Computed values

crystal, space group, system, method, remark, result
Ti3MoC3, Cmcm, -, HSE, -, calculated electronic band gap 0.00 eV
ordered LaPd2In0.5Al0.5, P-3m1, "(10-10)-oriented surface, slab thickness = 7.8 Å", GGA-PBEsol, doubtful, "near-Fermi-level density of states (DOS, window half-width ≈ 0.2 eV) 0.614 states/eV per atom"
LaBiO2Te, I4mm, -, BEEF-vdW, doubtful: it includes the strain energy of another functional's geometry, formation energy per atom -1.98 eV per atom
Cr4TiSe8, P-3m1, "As substituting for Se (4-fold site), 1 in 16", PET-OMat-S (machine-learned potential), -, energy of substitution 1.10 eV
ScFeAl2, P4/mmm, -, rMS-RPBEl, -, "near-Fermi-level density of states (DOS, window half-width ≈ 0.2 eV) 0.487 states/eV per atom; average electron speed at the Fermi level 3.839 10⁵ m/s; spin polarization P close to the Fermi level 2.00 %; maximum local spin moment 2.111 μB"
MgScAu4Al2, R-3m, "neutral Al-on-Au antisite (next to 4 Al, 6 Au, 3 Mg and 1 Sc), 32-atom cell", LDA, -, "near-Fermi-level density of states (DOS, window half-width ≈ 0.4 eV) 0.380 states/eV per atom"
Th3P4-type Th3As4, -, "Y at the Th position, sublattice concentration 1/12", r²SCAN, -, unit-cell edge length a 8.884 Å; average distance from the dopant site to its 8 nearest neighbors 3.072 Å; ΔV_atom/V_atom -0.703 %
Sr4In2Ga, R-3m, "(10-11)-oriented surface, slab thickness = 4.8 Å", BEEF-vdW, doubtful: it includes the strain energy of another functional's geometry, surface formation energy 0.57 J m-2
vanadium disilicide, I4/mmm, "neutral Si vacancy, 27-atom supercell, V-rich conditions", OFR2, doubtful: it includes the strain energy of another functional's geometry, formation energy E_f 2.31 eV
Mg2YAg, Cmcm, "Ti at the Y position, sublattice concentration 1/8", GGA-PBEsol, doubtful, net μ_spin per cell 1.594 μB
wolframite indium niobate, -, "Zn at the In position, sublattice concentration 1/4", GGA-PBEsol, -, net μ_spin per cell 0.995 μB; maximum local spin moment 0.115 μB
Cr2Rh3Zn, P4/mmm, "(101)-oriented surface, slab thickness = 8.5 Å", HSE12s, doubtful, work function Φ 3.87 eV
In2S2Se, I41md, "Po at the S position, sublattice concentration 1/16", r²SCAN, -, calculated largest Eg near the Fermi energy 1.887 eV; calculated energy separation between the highest filled and lowest empty states 1.887 eV
ZrNb2Al4, I4/mmm, -, GGA-PBEsol, -, "near-Fermi-level density of states (DOS, window half-width ≈ 0.4 eV) 0.447 states/eV per atom"
Sn6Ge7Si3, Pm, "neutral Si interstitial, 32-atom cell, from the pure elements", LDA, doubtful: it includes the strain energy of another functional's geometry, formation energy E_f 2.01 eV
MgLaYAl, -, "(110) film, about 8 Å thick, with Ce for the outermost La", GGA-PBEsol, -, work function Φ 3.53 eV
Mg14NbCu, P-6m2, "neutral Mg vacancy (next to 2 Cu and 10 Mg), 48-atom cell", HSE, -, "near-Fermi-level density of states (DOS, window half-width ≈ 0.4 eV) 0.359 states/eV per atom"
Y5Ru4Ga, P4/mmm, -, r²SCAN+SOC, doubtful: it includes the strain energy of another functional's geometry, formation energy per atom -0.41 eV per atom
IrRhCoAl3, P4mm, "(110)-oriented surface, slab thickness = 4.2 Å", HSE, "doubtful: the k-mesh, or the interpolation on it, may be too coarse", work function Φ 4.79 eV
PtAuCu6, P4/mmm, -, r²SCAN, -, "near-Fermi-level density of states (DOS, window half-width ≈ 0.4 eV) 0.260 states/eV per atom"
GaBN2, P3m1, "(11-20)-oriented surface, slab thickness = 7.2 Å", r²SCAN, -, electron affinity χ 3.01 eV
Rh2Ag2Cu10TaAl, Fmm2, -, r²SCAN-L, doubtful: it includes the strain energy of another functional's geometry, alloy formation enthalpy from the Pmm2 parent compounds RhAgCu5Al and RhAgCu5Ta 15.51 meV atom⁻¹
Ca4AuSnN2, Amm2, "(110)-oriented surface, slab thickness = 4.3 Å", r²SCAN, -, "near-Fermi-level density of states (DOS, window half-width ≈ 0.2 eV) 0.450 states/eV per atom"
strontium dithionate, -, "Cl at the S position in a sheet, dopant: Cl, 7.14%", HSE, -, electron affinity χ 4.29 eV